Task: estimate the ΔSCF with r2SCAN result for strained hexagonal BN (ε = (+1, 0)%) with C impurities at (0,0), (1,-1) and (1,0) on the boron sublattice and at (0,-1), (1,-1) and (1,1) on the nitrogen sublattice.
Answer: triplet energy E_T 1.24 eV